Calculated properties

DFT-r2SCAN gives the (1 1 0) face of Ta$_{4}$WCr intermetallic (space group P4/mmm) (6.7 Å film) a surface energy γ of 2.9 J/m^2.
DFT-PBEsol gives the (11$\bar{2}$0) face of cobalt osmium fluoride CoOsF$_{6}$ (space group R$\bar{3}$) (13.0 Å film) a surface energy γ of 0.9 J/m^2.
DFT-PBEsol predicts that the (10-10) surface of Ca3Mg3In2 (space group P-62m) (6.9 Å film) has a surface energy γ of 0.8 J/m^2.
r2SCAN+SOC predicts that the (1 1 0) face of WPd$_{5}$Cu$_{4}$ intermetallic (space group P4/mmm) (7.9 Å film) (remark: doubtful: it includes the strain energy of another functional's geometry) has a surface energy γ of 1.9 J/m^2.